First-principles data

near-interface O_i at the GaN(0001)/Al2O3 interface, 3.8 Å into the amorphous Al2O3 from interface 1, the Ga face, (0001), of GaN against Al2O3, bonded to 2 Al + 1 O at charge 0, bonded to 3 Al at charge -2 / HSE06 (remark: one site in one model; this method missed its lab check) / defect transition level (0/-2) above EV of GaN 1.12 eV / trap level (0/-2) below EC of GaN 2.09 eV / (0/-2) charge transition level above the a-Al2O3 VBM 1.94 eV / trap depth below the conduction band of amorphous Al2O3, 0/-2 transition 3.50 eV
bare TiN(100), one impact of a neutral 35 eV Ar atom, incident along the normal, aimed at a point 0.1 Å from the middle of the widest gap between the top atoms, on a line that passes 1.40 Å from N at the top and 1.58 Å from N at the top, slab at 0 K, depths below the host's highest atom, negative above it / r²SCAN molecular dynamics (remark: one trajectory, not a mean) / kinetic energy (KE) of the bombarding particle after 29.8 fs 8.23 eV / kinetic energy (KE) of the bombarding particle after 52.6 fs 0.32 eV / kinetic energy (KE) of the bombarding particle after 117.1 fs 2.21 eV / kinetic energy (KE) of the bombarding particle after 147.1 fs 5.89 eV / kinetic energy (KE) of the bombarding particle after 170.1 fs 6.83 eV / kinetic energy (KE) of the bombarding particle after 192.6 fs 6.86 eV
amorphous In-Zn-O with In:Zn = 5:1, In atom (bonded to 5 O; 2.87 Å from the defect) at interstitial H (charge +1; as a hydroxyl; nearest metals In at 2.6 Å, In at 2.8 Å, In at 2.9 Å, In at 2.9 Å and In at 3.1 Å) / LAK on r²SCAN geometries (remark: such values missed their lab check, which had only other elements; a learned potential made the glass) / ¹¹⁵In NMR quadrupolar coupling parameter C_Q -254 MHz
diamond cubic Si (Fd-3m), Sr on Si's site, charge +1, 1 unpaired electron, Sr relaxed off the site, no free-carrier scattering / HSE06 (partly with r²SCAN force constants) + T-matrix and Boltzmann transport (remark: the same calculation in r2SCAN missed its lab check on dopants that give free carriers; leaves out scattering by the defect's spin or reorientation; rough, as it's largely extrapolated to long waves; rough, as its spin state depends on the k-points; rough, as an atom is too loosely held to be harmonic) / lattice thermal conductivity (LTC) with 1 × 10^21 defects/cm^3 at room temperature 14.7 W/mK
amorphous In-Ga-Zn-O (In:Ga:Zn = 1:3:6), H atom (neighbours Ga at 1.67 Å (which has 3 O), Ga at 1.68 Å (3 O); nearest O at 2.65 and 2.77 Å) at an O vacancy holding two H (charge 0; as two H on metals; the missing O was bonded to 2 Ga and 1 Zn; nearest metals Ga at 1.8 Å, Ga at 1.9 Å, Zn at 2.5 Å, Ga at 2.6 Å and Zn at 3.2 Å) / r2SCAN (remark: such values missed their lab check, which had only other elements; a learned potential made the glass) / ²H C_Q 0.085 MHz / electric field gradient asymmetry parameter 0.25
halite-structure MgO with 2 B at Mg sites plus 1 Mg vacancy, 16 formula units per cell, lowest arrangement found, stress-free, space group Fmm2, pseudocubic axes a ≤ b ≤ c / PBEsol on r²SCAN+rVV10 geometries (remark: not checked against measurements) / average a-axis dynamical effective charge of magnesium 1.97 e / average Born dynamical charge of Mg along b 1.97 e / site-averaged BEC of Mg along c 1.99 e / average a-axis dynamical effective charge of boron 2.19 e / average Born dynamical charge of B along b 2.19 e / site-averaged BEC of B along c 2.02 e
AlN (aluminium nitride), substitutional P impurity at the N site, net spin 0 μB at charge +2 and 1 μB at charge +1, in a metastable form at charge +2 / DD-r²SCAN / (+/2+) thermodynamic transition level above the valence band edge 0.89 eV / (+/2+) thermodynamic transition level below the conduction band edge 5.76 eV
HfZrO4 (P21), Re on Zr's site, an ordered alloy, in the growth that favours it most, with chemical potentials relative to the elements of 0 eV for Re and -6.31 eV for Zr / r²SCAN with HSE06 band edges (remark: not checked against measurements) / E_form at the VBM (q = +3) -5.17 eV / E_form at the VBM (q = +2) -3.54 eV / E_form at the VBM (q = +1) -1.65 eV / E_form at the VBM (q = 0) 1.43 eV / E_form at the VBM (q = -1) 5.65 eV / E_form at the VBM (q = -2) 10.29 eV